{"formula": "clean monoclinic HfO2(001) slab", "case": "surface Hf atom (bonded to 6 O; 0.8 Å below the adsorbate-free surface's top heavy atom) beside intact adsorbed SiMe3(NHSiMe3), coverage = 0.95/nm2", "xc": "HSE06 ΔSCF on r²SCAN+rVV10 geometries", "remark": "its lab check passed, but had no case like this; the surface is metastable, as it has a lower form; its calibration, in a metal, may not carry over; at best metastable, as a reacted form is lower; a bond of the surface opens; less sure for a transition metal in a compound", "BE(Hf 4f7/2) relative to E_vac of the surface prior to adsorption (single-line experimental calibration) [eV]": 21.85}
{"formula": "protonolysis reaction Ta(OH)2Br3(g) + H2O(g) → Ta(OH)3Br2(g) + HBr(g)", "xc": "r²SCAN-D4//ωB97X-D3(BJ)", "remark": "the same calculation in ωB97M-V missed its lab check on activation energies; a lower saddle may exist", "relative enthalpy ΔH of the singlet TS in step 2 of 2 at 298 K (separated reactants as zero) [kJ mol⁻¹]": -25.7}